DFT results

r2SCAN with HSE06 band edges run on alpha-aluminum oxide, Mn_{i} center (remark: a lower state may be missing) finished: zero-phonon transition energy for hole capture by the q = +1 defect = 4.80 eV, lattice reorganization energy λ (h⁺ capture, initial q = +1) = 1.19 eV, mean phonon energy of the q → q + 1 hole-capture transition with q = +1 = 89 meV, lower limit of the Huang-Rhys parameter for hole capture at q = +1 = 13.4, classical barrier ΔE_b for non-radiative hole capture in the +1 charge state = 2.73 eV, emission FWHM at 300 K for hole capture in charge state +1 = 0.79 eV
DD-RSH-CAM run on B-tantala, Pb_{Ta} center (remark: this method missed its lab check on levels) finished: ZPL position for electron capture by a center of charge 0 = 3.80 eV, E_rel (e⁻ capture at q = 0) = 1.63 eV, average vibrational quantum for electron capture by a centre of charge 0 = 49 meV, lower-bound Huang-Rhys factor for capture of an electron by the defect with charge 0 = 33.0, classical ΔE_b for nonradiative electron capture at charge 0 = 0.72 eV, emission peak energy for radiative electron capture in charge state 0 = 2.17 eV
HSE06 run on alpha-aluminium fluoride, H_{i} center finished: zero-phonon transition energy for hole capture by the q = 0 defect = 6.87 eV, lattice reorganization energy λ (h⁺ capture, initial q = 0) = 5.23 eV, emission peak energy for radiative hole capture in charge state 0 = 1.64 eV, emission FWHM at 300 K for hole capture in charge state 0 = 1.29 eV
r2SCAN with HSE06 band edges run on zincblende silicon carbide, Fe_{C} center (remark: this method missed its lab check on levels) finished: ZPL position for electron capture by a center of charge +2 = 1.16 eV, E_rel (e⁻ capture at q = +2) = 0.49 eV, average vibrational quantum for electron capture by a centre of charge +2 = 59 meV, lower-bound Huang-Rhys factor for capture of an electron by the defect with charge +2 = 8.3, classical ΔE_b for nonradiative electron capture at charge +2 = 0.23 eV, full width at half maximum of the emission band at 300 K for electron capture at charge +2 = 0.44 eV
HSE06 run on zinc-blende GeSi (F-43m), Co on Si's site (remark: this method missed its lab check on levels) finished: ZPL position for electron capture by a center of charge 0 = 0.73 eV
r2SCAN with HSE06 band edges + a polaron self-interaction correction run on monoclinic ZrO2 (P21/c), B on Zr's site (remark: this method missed its lab check on levels) finished: ZPL position for electron capture by a center of charge 0 = 4.16 eV, E_rel (e⁻ capture at q = 0) = 1.22 eV, average vibrational quantum for electron capture by a centre of charge 0 = 61 meV, lower-bound Huang-Rhys factor for capture of an electron by the defect with charge 0 = 20.0, classical ΔE_b for nonradiative electron capture at charge 0 = 1.77 eV, full width at half maximum of the emission band at 300 K for electron capture at charge 0 = 0.71 eV
r2SCAN with HSE06 band edges run on yttrium aluminum garnet (Y3Al5O12), Ti_{i} center (remark: a lower state may be missing; an unsure finite-size correction) finished: ZPL position for electron capture by a center of charge +4 = 3.34 eV, E_rel (e⁻ capture at q = +4) = 1.45 eV, average vibrational quantum for electron capture by a centre of charge +4 = 61 meV, classical ΔE_b for nonradiative electron capture at charge +4 = 0.61 eV, full width at half maximum of the emission band at 300 K for electron capture at charge +4 = 0.77 eV
r2SCAN with HSE06 band edges + a polaron self-interaction correction run on indium gallium zinc oxide (#160), Pt_{In} center finished: zero-phonon transition energy for hole capture by the q = 0 defect = 2.65 eV, lattice reorganization energy λ (h⁺ capture, initial q = 0) = 1.27 eV, mean phonon energy of the q → q + 1 hole-capture transition with q = 0 = 48 meV, lower limit of the Huang-Rhys parameter for hole capture at q = 0 = 26.3, classical barrier ΔE_b for non-radiative hole capture in the 0 charge state = 0.38 eV, emission FWHM at 300 K for hole capture in charge state 0 = 0.68 eV
DD-RSH-CAM run on 2H-molybdenum disulphide, Ca_{Mo} center (remark: the carriers may be the host's own) finished: zero-phonon transition energy for hole capture by the q = -2 defect = 0.78 eV, lattice reorganization energy λ (h⁺ capture, initial q = -2) = 0.04 eV, emission peak energy for radiative hole capture in charge state -2 = 0.74 eV, emission FWHM at 300 K for hole capture in charge state -2 = 0.11 eV
HSE06 run on MgO (Fm-3m), interstitial Au (remark: a lower state may be missing; a charge may not be stable; this method missed its lab check on levels) finished: zero-phonon transition energy for hole capture by the q = 0 defect = 5.22 eV, lattice reorganization energy λ (h⁺ capture, initial q = 0) = 1.52 eV, mean phonon energy of the q → q + 1 hole-capture transition with q = 0 = 55 meV, classical barrier ΔE_b for non-radiative hole capture in the 0 charge state = 2.26 eV, emission peak energy for radiative hole capture in charge state 0 = 3.70 eV, emission FWHM at 300 K for hole capture in charge state 0 = 0.77 eV
HSE06 run on B-niobium(V) oxide (#15), Ti_{i} center (remark: a lower state may be missing; this method missed its lab check on levels) finished: zero-phonon transition energy for hole capture by the q = +3 defect = 3.30 eV, lattice reorganization energy λ (h⁺ capture, initial q = +3) = 1.22 eV, mean phonon energy of the q → q + 1 hole-capture transition with q = +3 = 72 meV, lower limit of the Huang-Rhys parameter for hole capture at q = +3 = 16.8, classical barrier ΔE_b for non-radiative hole capture in the +3 charge state = 0.90 eV, emission peak energy for radiative hole capture in charge state +3 = 2.09 eV
r2SCAN with HSE06 band edges run on copper(I) oxide (#224), P_{O} center (remark: this method missed its lab check on levels) finished: zero-phonon transition energy for hole capture by the q = -1 defect = 1.14 eV, lattice reorganization energy λ (h⁺ capture, initial q = -1) = 0.11 eV, mean phonon energy of the q → q + 1 hole-capture transition with q = -1 = 26 meV, lower limit of the Huang-Rhys parameter for hole capture at q = -1 = 4.3, classical barrier ΔE_b for non-radiative hole capture in the -1 charge state = 2.32 eV, emission FWHM at 300 K for hole capture in charge state -1 = 0.19 eV